DFT results

Within HSEsol, Ti6Mo2Cu3Ni [I4mm, tetragonal] (remark: doubtful: the cell and its end members may not have kept one structure) is found to have a mixing enthalpy with respect to P4/mmm Ti3MoCu2 and P4/mmm Ti3MoNi2 of 3.548 meV/atom.
Ti3MoCuNi [I4/mmm, tetragonal] was studied in HSEsol (remark: doubtful: the cell and its end members may not have kept one structure), where its mixing enthalpy with respect to P4/mmm Ti3MoCu2 and P4/mmm Ti3MoNi2 equals 6.579 meV/atom.
Within r2SCAN, Ti6Mo2CuNi3 [I4mm, tetragonal] (remark: doubtful: the cell and its end members may not have kept one structure) is found to have a mixing enthalpy with respect to P4/mmm Ti3MoCu2 and P4/mmm Ti3MoNi2 of 2.813 meV/atom.